Computed values

lead calcium tin oxide PbCaSn2O6 (P4/mmm); PBEsol+D3; heat of formation: -1.87 eV/atom
potassium sodium cerium chloride KNaCeCl6 (Cm); DFT (PBEsol); heat of formation: -1.94 eV/atom
calcium lanthanum silver selenide Ca2LaAgSe4 (Cmmm); r2SCAN+D3(BJ) (remark: doubtful: it includes the strain energy of another functional's geometry); heat of formation: -1.88 eV/atom
U2RhIn8 (P4/mmm); PET-OMat-S (machine-learned potential) (remark: not the ground state); heat of formation: -0.15 eV/atom
Fe2Au2Sr3O5Se2 (I4/mmm); DFT (PBEsol); heat of formation: -1.59 eV/atom
WZnAl2 (Pmm2); vdW-DF-cx; heat of formation: -0.01 eV/atom
barium lead scandium oxide BaPbSc4O8 (Pm); DFT (PBEsol); heat of formation: -3.00 eV/atom
Nb2Rh3 intermetallic (I4/mmm); TM (remark: doubtful: it includes the strain energy of another functional's geometry); heat of formation: -0.35 eV/atom
Zr2Ti3Cr intermetallic (R-3m); DFT (PBEsol); heat of formation: 0.06 eV/atom
GaSr2SiN (P21/m); PET-OMat-S (machine-learned potential); heat of formation: -0.61 eV/atom
TiHf4BN4 (I4/m); revTPSS; heat of formation: -1.64 eV/atom
potassium palladium cobalt sulfide K2Pd2CoS4 (Fmmm), ferromagnetic order; r2SCAN meta-GGA (remark: doubtful: it includes the strain energy of another functional's geometry); heat of formation: -0.83 eV/atom